First-principles data

Compound	Symmetry	Method	Formation energy [eV per atom]
tetragonal Sc2Rh2Au	P4/mbm	r2SCAN meta-GGA	-0.83
monoclinic TiNb6Mn2	C2/m	r2SCAN meta-GGA	0.04